formula; symmetry; system; functional; remark; result
D022-TiGa3; -; -; r²SCAN + Boltzmann transport; this method missed its lab check; "ρph along the a axis at 373 K 14.8 μΩ cm; electron-phonon resistivity at 373 K along [001] 16.4 μΩ cm; phonon-limited electrical resistivity at 373 K, averaged over directions 15.3 μΩ cm"
orthorhombic NbPd2; Immm; -; PBEsol + Boltzmann transport; the same calculation in r2SCAN missed its lab check; "ρph along the a axis at 373 K 11.0 μΩ cm; phonon-limited electrical resistivity along b at 373 K 12.2 μΩ cm; electron-phonon resistivity at 373 K along [001] 24.8 μΩ cm; phonon-limited electrical resistivity at 373 K, averaged over directions 14.1 μΩ cm"
CaNi2P2; I4/mmm; -; r²SCAN + Boltzmann transport; this method missed its lab check; "ρph along the a axis at 373 K 23.5 μΩ cm; electron-phonon resistivity at 373 K along [001] 12.4 μΩ cm; phonon-limited electrical resistivity at 373 K, averaged over directions 18.1 μΩ cm"
Hf2PbC; P63/mmc; -; PBEsol + Boltzmann transport; the same calculation in r2SCAN missed its lab check; "ρph along the a axis at 373 K 15.2 μΩ cm; electron-phonon resistivity at 373 K along [001] 55.9 μΩ cm; phonon-limited electrical resistivity at 373 K, averaged over directions 20.1 μΩ cm"
LuRh3B2; P6/mmm; -; r²SCAN + Boltzmann transport; "this method missed its lab check; the mean free path is too short for Boltzmann transport to be reliable"; "ρph along the a axis at 373 K 114 μΩ cm; electron-phonon resistivity at 373 K along [001] 20.6 μΩ cm; phonon-limited electrical resistivity at 373 K, averaged over directions 45.4 μΩ cm"
YRu2Si2; I4/mmm; -; PBEsol + Boltzmann transport; the same calculation in r2SCAN missed its lab check; "ρph along the a axis at 373 K 24.1 μΩ cm; electron-phonon resistivity at 373 K along [001] 13.7 μΩ cm; phonon-limited electrical resistivity at 373 K, averaged over directions 19.3 μΩ cm"
D0a MoNi3; -; in the setting with a < b; RPBE + Boltzmann transport; the same calculation in r2SCAN missed its lab check; "ρph along the a axis at 373 K 67.1 μΩ cm; phonon-limited electrical resistivity along b at 373 K 14.0 μΩ cm; electron-phonon resistivity at 373 K along [001] 86.3 μΩ cm; phonon-limited electrical resistivity at 373 K, averaged over directions 30.6 μΩ cm"
tetragonal YIr2Si2; I4/mmm; -; r²SCAN+SOC + Boltzmann transport; the same calculation in r2SCAN missed its lab check; "ρph along the a axis at 373 K 33.4 μΩ cm; electron-phonon resistivity at 373 K along [001] 15.0 μΩ cm; phonon-limited electrical resistivity at 373 K, averaged over directions 23.7 μΩ cm"
B19 MoRh; Pmma; -; r²SCAN+SOC + Boltzmann transport; "the same calculation in r2SCAN missed its lab check; the phonons aren't converged; the lattice has imaginary phonons at 295 K in one or more functionals"; "ρph along the a axis at 373 K 19.4 μΩ cm; phonon-limited electrical resistivity along b at 373 K 15.4 μΩ cm; electron-phonon resistivity at 373 K along [001] 17.1 μΩ cm; phonon-limited electrical resistivity at 373 K, averaged over directions 17.1 μΩ cm"
NiAs-type CuSn; P63/mmc; -; r²SCAN+SOC + Boltzmann transport; the same calculation in r2SCAN missed its lab check; "ρph along the a axis at 373 K 7.06 μΩ cm; electron-phonon resistivity at 373 K along [001] 9.37 μΩ cm; phonon-limited electrical resistivity at 373 K, averaged over directions 7.69 μΩ cm"
D022 HfGa3; I4/mmm; -; r²SCAN + Boltzmann transport; this method missed its lab check; "ρph along the a axis at 373 K 14.2 μΩ cm; electron-phonon resistivity at 373 K along [001] 15.8 μΩ cm; phonon-limited electrical resistivity at 373 K, averaged over directions 14.7 μΩ cm"
α-ThSi2-type LaSi2; -; -; r²SCAN + Boltzmann transport; this method missed its lab check; "ρph along the a axis at 373 K 28.8 μΩ cm; electron-phonon resistivity at 373 K along [001] 30.7 μΩ cm; phonon-limited electrical resistivity at 373 K, averaged over directions 29.4 μΩ cm"